{"formula": "gallium zinc oxide (amorphous, 1 Ga per 2 Zn)", "case": "Zn atom (neighbours O at 1.92, 1.96 and 2.31 Å; H at 1.62 Å; nearest metal Zn at 2.92 Å; 1.62 Å from the defect) at an O vacancy holding one H (charge -1; as H on metal; the missing O was bonded to 4 Zn; nearest metals Zn at 1.8 Å, Zn at 1.8 Å, Zn at 2.0 Å, Zn at 2.2 Å and Ga at 3.1 Å)", "xc": "LAK on r2SCAN geometries", "remark": "such values missed their lab check; a learned potential made the glass; it may ionize in a larger cell; metals trap two of the electrons, and in HSE06 such forms are almost never as stable as charge +1", "QCC C_Q for Zn-67 [MHz]": 37.1, "quadrupole asymmetry parameter η": 0.63}
{"formula": "Si3H8* → SiH3SiHSiH3* + H* step on Si-terminated t-WSi2(112) at a N(CH3)2 precoverage of 4.0 nm⁻²", "case": "surface cell area 1.24 nm²", "xc": "optB88-vdW//rev-vdW-DF2", "remark": "the same calculation in rev-vdW-DF2 missed its lab check on clean surfaces' barriers", "forward barrier E_a,fwd, referenced to the adsorbed reactant [eV]": 1.20, "activation energy of the reverse reaction from the separately adsorbed products [eV]": 1.49, "apparent activation barrier, referenced to the gas-phase reactant [eV]": 0.60}
{"formula": "zinc-blende AlAs", "sg": "F-43m", "case": "Mn atom occupying an Al lattice site, most stable geometry for each charge state", "xc": "hybrid DFT (HSE06)", "remark": "a charge isn't stable at this strain; not checked against measurements", "E_v-referenced +1/0 charge-state transition energy at +2% biaxial strain in the (001) plane, most favourable orientation [eV]": -0.136, "ε(+1/0) − E_VBM for the lowest-energy orientation under [110] uniaxial stress at -1% strain [eV]": -0.054}
{"formula": "Al2Au", "sg": "Fm-3m", "case": "Hf diffusion by exchange with a vacancy, Al-site species + V_Al pair, chemical-potential range cut off by elemental precipitation or spontaneous vacancies, stability against other compounds not imposed", "xc": "PBEsol on r2SCAN geometries", "remark": "the same calculation in r2SCAN missed its lab check; diffusion in real samples may be far faster", "Au-rich activation energy for diffusion via equilibrium vacancies [eV]": 2.06, "Al-rich activation energy for diffusion via equilibrium vacancies [eV]": 2.74}
{"formula": "cubic Y2O3", "case": "Ge atom occupying an Y lattice site complexed with a Zr atom occupying an Y lattice site, charge +1, spin 1/2, on the Y site with 6 O at a mean 2.28 Å and the Y site with 6 O at a mean 2.28 Å, about C1 symmetry, nucleus: Y with 6 O at 2.22 to 2.37 Å, 3.81 Å from the atom with the most spin", "xc": "hybrid DFT (HSE06)", "remark": "this charge is never the stable one; the isotropic part lacks core polarization", "isotropic part of the ⁸⁹Y hyperfine tensor [MHz]": -7.38, "A_dip(⁸⁹Y) (A∥ = A_iso + 2A_dip) [MHz]": -0.64}
{"formula": "alpha-Al2O3", "sg": "R-3c", "case": "C on Al's site next to Zn on Al's site, in its lowest form at each charge", "xc": "DD-r2SCAN", "remark": "the supercell may bias an open shell's anisotropy; not checked against measurements", "lowest principal value of the defect elastic dipole, q = -1, Fermi energy at the valence-band maximum (expansion positive) [eV]": 5.8, "median eigenvalue of P_ij for q = -1 and E_F = E_v (positive = lattice expansion) [eV]": 8.1, "largest principal value of the elastic dipole tensor in charge state -1 with the Fermi level at the VBM (positive for lattice expansion) [eV]": 10.7}
{"formula": "surface reaction Ti(CH3)Cl3* + AlI2* ⟶ Ti(CH3)Cl2* + AlClI2* on the Al-terminated Al3Ti(110) slab", "xc": "RPBE//rev-vdW-DF2", "ΔE‡ from the separately adsorbed reactants [eV]": 0.54}
{"formula": "pristine InP (110) facet", "case": "S atom (bonded to 2 H, and to In of the surface) of intact adsorbed H2S, coverage 0.68 × 10¹⁴ cm⁻²", "xc": "r2SCAN ΔSCF on r2SCAN+rVV10 geometries", "remark": "not checked against measurements", "XPS chemical shift of S 2p3/2 vs. S bonded to 2 H in H2S(g) [eV]": -1.82, "initial-state component of the S 2p3/2 binding energy shift with respect to S coordinated by 2 H atoms in gaseous H2S [eV]": 1.24, "core-hole screening part of the S 2p3/2 CLS relative to S coordinated to 2 H in an isolated H2S molecule [eV]": -3.06}
{"formula": "gallium zinc oxide (amorphous, 2 Ga per 1 Zn)", "case": "mean spectrum of 8 random O atoms, quenched structure 4, no defects, broadening of 1 eV, energy axis shifted so the ZnO peak matches experiment", "xc": "LAK with a full core hole on r2SCAN geometries", "remark": "not checked against measurements; a learned potential made the glass", "σ_peak of the O K-edge absorption (single peak) [Mb]": 1.13}
{"formula": "perfect crystal of C11b MoSi2", "case": "loaded normal to the (101) plane at 0 K, laterally constrained and unsheared, in its minimal cell (no slip allowed)", "xc": "DFT (r2SCAN)", "average lateral stress at the peak of the normal stress, tension taken as positive [GPa]": 13.1}
{"formula": "initially bare Ru(10-10), then modified (added O: 2.2 per nm²)", "case": "recoil ejection of O from the surface, kick along the outward normal to the O atom, which has 3 O-Ru bonds to the surface and is outermost, 0.92 nm² cell at 0 K", "xc": "r2SCAN molecular dynamics", "remark": "this method missed its lab check on differences between elements' cohesive energies", "threshold recoil energy [eV]": 6.15}
{"formula": "α-cristobalite SiO2(101) slab bearing 4.9 single silanols (≡Si-OH) per square nanometer of surface", "case": "band of the scissor of CH2 bonded to C and N (mixed with the antisymmetric deformation of CH3 bonded to C; 2 modes per cell) at the reacting site after the step O-H* + SiMe3(NEt2) → O-SiMe2(NEt2)* + CH4, cell area 1.6 nm²", "xc": "r2SCAN+rVV10", "remark": "the product may have lower forms", "contrib. of named motion to band [%]": 70}
{"formula": "antiparallel bilayer of GaSe-type AlSe on GaSe in AbbA AccA stacking", "case": "site letters run upward, cations lowercase and anions uppercase, layers constrained to equal in-plane lattice constants", "xc": "DFT (LDA)", "remark": "not checked against measurements", "E_rel vs. AbbA BaaB stacking [meV per unit cell]": 52.69, "interlayer spacing d (between the facing atomic planes) [Å]": 3.826, "change in electrostatic potential from the bottom vacuum to the top vacuum [mV]": 12.8}
{"formula": "the reaction Ir(cod)(Cp)* + O* → Ir(cyclo[CCHCHCHCH])(cod)* + OH* on Ir(111) precovered with 7.4 O per nm²", "case": "1.61 nm² cell, cod: 1,5-cyclooctadiene", "xc": "rev-vdW-DF2", "remark": "a lower path, on which other bonds change too, may exist", "stretched C-H bond length in the TS geometry (bond breaking) [Å]": 1.34, "length of the forming H-O bond in the transition state [Å]": 1.44, "magnitude of the imaginary vibrational wavenumber at the saddle point, slab kept rigid [cm^-1]": 929, "net Bader charge of the adsorbate at the transition state [e]": -0.18, "zero-point energy correction to the forward activation energy [eV]": -0.13}
{"formula": "slab model of the monoclinic Hf0.5Zr0.5O2 (-111) surface (P21/c, free-standing, 6 cation layers)", "case": "Ba-doped on Hf sites, 1 Ba and 1 O vacancy per 44 Å² cell, Hf and Zr alternating by plane, bare, dopants in the second cation layer", "xc": "r2SCAN on r2SCAN+rVV10 geometries", "remark": "not checked against measurements", "ΔE_sol per Ba, B1 BaO → m-HfO2 [eV per Ba]": 1.706, "Δ(E_vac,near − E_vac,far) on doping (faces near to and far from the dopants) [eV]": -0.61}
{"formula": "near-interface Si vacancy in SiO2/Si0.75Ge0.25(110) with the Si0.75Ge0.25 strained to match Si", "case": "z = 6.7 Å into Si0.75Ge0.25, with z = 0 at interface 1, site surrounded by 2 Ge and 2 Si nearest neighbours", "xc": "DFT (r2SCAN)", "remark": "one site in one model; the same calculation in HSE06 missed its lab check", "U_eff (q = +1) [eV]": 0.10, "U_eff (q = 0) [eV]": 0.68, "U_eff (q = -1) [eV]": 0.31, "U_eff (q = -2) [eV]": 0.40, "U_eff (q = -3) [eV]": 0.23}
{"formula": "IrO2", "sg": "P42/mnm", "case": "dissolved Be, rich limits set by the pure elements or spontaneous vacancies, ignoring other compounds", "xc": "RPBE on r2SCAN geometries", "remark": "the same calculation in r2SCAN missed its lab check; this route is in doubt", "activation energy for Ir-vacancy-mediated diffusion at equilibrium under Ir-rich conditions, referenced to the most stable site [eV]": 5.40, "equilibrium E_a for Ir-vacancy-assisted diffusion from the ground-state site, O-rich [eV]": 3.58}
{"formula": "amorphous In-Ga-Zn oxide (In:Ga:Zn = 2:3:1)", "case": "O atom (bonded to 1 In and 3 Ga at 1.90 to 2.56 Å), defect-free, quenched sample 5", "xc": "r2SCAN with semicore states", "remark": "such values missed their lab check; a learned potential made the glass; the sign means little, as η is near 1", "¹⁷O quadrupolar coupling constant C_Q [MHz]": 2.00}
{"formula": "Si32P4O74 supercell representing PSG with Si/P = 8", "case": "reaction Si-O + H2S → Si-SH + H-O of one molecule with one Si-O bond, representative scissile bond of 1.61 Å, attacked Si center 4-fold coordinated by O, departing O 2-fold by Si with a bond angle of 158°", "xc": "rev-vdW-DF2 on r2SCAN+rVV10 geometries", "remark": "barely checked against measurements; the glass is a bond-switching model; probably about 0.2 eV too low, to judge by coupled cluster on molecules", "TS energy (relative to the isolated molecule and bare glass) [eV]": 2.22, "activation energy relative to the molecule's lowest-energy state next to the bond [eV]": 2.36}
{"formula": "aqueous Si-N bond scission in Si(OSiH3)2(NH2)-NHSiH3, a silicon oxynitride cluster, by HF in the presence of HCl", "case": "reactants plus 3 explicit H2O, preformed etchant complex conc. 1 M, associative mechanism", "xc": "PBE0-D3(BJ)/SMD//B3LYP-D4", "remark": "this method missed its lab check", "Gibbs free energy of the third intermediate (adduct) relative to the separated reactants at 25 °C [kJ mol⁻¹]": -65.3, "relative Gibbs energy of TS4 (Si-N bond breaking, 25 °C, separated reactants set to zero) [kJ mol⁻¹]": -34.2, "Gibbs energy ΔG of the post-reactive complex relative to the reactants at infinite separation (25 °C) [kJ mol⁻¹]": -93.3}
{"formula": "clean monoclinic ZrO2(001) surface", "case": "etch step *Zr + *OH + HBr(g) → *Zr-Br + H2O(g) (HBr turning OH into H2O; once the site has reacted with 1 HBr), 1.07 nm² surface cell", "xc": "RPBE//r2SCAN+rVV10", "remark": "not checked against measurements; a lower path may exist; the barrier may be largely the molecule's release from another site; the path doesn't form the gaseous product; the surface is metastable, as it has a lower form", "activation barrier relative to the adsorbed reactants [eV]": 0.70, "relative TS energy (separated reactants = 0) [eV]": 0.82}
{"formula": "gas-phase dissociative electron attachment e⁻ + CoCp(CO)(CNMe) → Co(CO)(CNMe) + Cp⁻", "case": "CNMe: methyl isocyanide", "xc": "r2SCAN-D4//ωB97X-D3(BJ)", "remark": "not checked against measurements", "thermochemical threshold at 0 K [eV]": 1.84}
{"formula": "m-HfO2", "case": "Sn atom occupying a Hf lattice site complexed with a Zr atom occupying a Hf lattice site, charge 0, atom: Zr with 7 O at 2.05 to 2.27 Å, part of the defect", "xc": "HSE06 ΔSCF on r2SCAN geometries", "remark": "such values missed their lab check, which had only other elements", "Zr 3d XPS chemical shift vs. Zr on the Hf site (q = 0) [eV]": 0.04}
{"formula": "the second intermediate in the aqueous cleavage of the Si-N bond of Si(NH2)2-NH in the ring Si(NH2)2NH(SiH2NH)3 (a cluster model of silicon nitride) by HF2⁻", "case": "3 further explicit waters, etchant at 1 mol/L, associative path; at this point: adduct", "xc": "B3LYP-D4/C-PCM", "interatomic distance r(Si-N) for the bond to the departing group [Å]": 2.089, "length of the new Si-F bond [Å]": 1.727, "bond angle between the newly attached and departing groups [degrees]": 177}